Calculated properties

Within r2SCAN+DMFT at 600 K, paramagnetic, MgVO3 (magnesium vanadium oxide) [Cmcm] is found to have a largest long-time local moment (z component, paramagnetic DMFT) of 1.01 μ_B.
Y2SiS [R-3m] was studied in r2SCAN+rVV10, where its volume per atom equals 23.1 Å³/atom.